With r2SCAN+U+rVV10, we obtain for KPbCuBr5 in C2/c, no. 15 an average Bader volume of K of 23.5 Å3, an average Bader volume of Pb of 24.9 Å3, an average Bader volume of Cu of 15.1 Å3 and an average Bader volume of Br of 41.1 Å3.
With DFT (r2SCAN), we obtain for Sc(TeO3)Cl in Pnma, no. 62 an average Bader volume of Sc of 8.8 Å3, an average Bader volume of Te of 20.0 Å3, an average Bader volume of Cl of 30.6 Å3 and an average Bader volume of O of 14.9 Å3.